With GW (G0W0 from PBE), we obtain for ordered Ge₀.₂₅Si₀.₇₅O₂ (#12) a calculated band gap of 6.94 eV.
Calculations on MoSTe (#8) (+4.5% [001] uniaxial strain) with GW (G0W0 from PBEsol) yield a calculated band gap of 0.71 eV.
Calculations on a 2D sheet of W₃S₅Se (+0.75% uniaxial strain along the shortest lattice vector) with PBEsol yield a calculated band gap of 1.86 eV.
Calculations on Ti3SiGe4 (P-43m) (on the lattice of Sn3SiGe4) with PW91 yield a calculated band gap of 0.00 eV.
In experiments on unstrained MgO (rock-salt, Fm-3m), the band gap is 7.8 eV (approximate). Calculations on wurtzite MgO (P63mc) (+1% biaxial strain in the (10-10) plane) with GW (G0W0 from PBE) yield a calculated band gap of 5.51 eV.
With HSE06, we obtain for CdHgSTe (R3m) (-3% biaxial strain in the (0001) plane) a calculated band gap of 0.00 eV.
When WPbO4 (scheelite, I41/a) is measured, the band gap is 3.9 eV. Calculations on WPbO₄ (#52) with PBE0@PBE yield a calculated band gap of 4.07 eV.
Calculations on Zr₂Ta₃N₅ (#166) with HSE06 yield a calculated band gap of 0.00 eV.
With PBE0, we obtain for ordered W₀.₇₅Mo₀.₂₅O₃ (#25) a calculated band gap of 2.18 eV.
With HSE06, we obtain for ordered Ga₀.₂₅Al₀.₇₅P (#25) a calculated band gap of 0.00 eV.
Calculations on Si2GeO6 (C2) (-0.5% uniaxial strain along [010]) with r2SCAN yield a calculated band gap of 5.31 eV.
With PBEsol, we obtain for Ta₂NbWMo₂ (#35) (biaxial ε_∥ = -0.5%, (100) plane) a calculated band gap of 0.00 eV.
With r2SCAN, we obtain for Rb₂KCrF₆ (#225) a calculated band gap of 3.64 eV.
With revPBE, we obtain for ordered Cs₀.₅Li₀.₅Ta₀.₅Nb₀.₅O₃ (#160) a calculated band gap of 3.05 eV.
With HSE06, we obtain for ordered Hf₀.₂₅Zr₀.₂₅Ti₀.₅O₂ (#89) a calculated band gap of 4.64 eV.
Measurements on unstrained Ge2Sb2Te5 (hexagonal, P-3m1) find an optical gap of 0.5 eV. With HSE06@PBE, we obtain for hexagonal Ge2Sb2Te5 (P-3m1) (-0.8% biaxial strain in the (0001) plane) a calculated band gap of 0.59 eV.